compound & functional & minimum Zr-Zr internuclear distance [Å] \\
\hline
the (10-16)[1-210] symmetric tilt grain boundary in hcp Zr & r2SCAN & 2.87 \\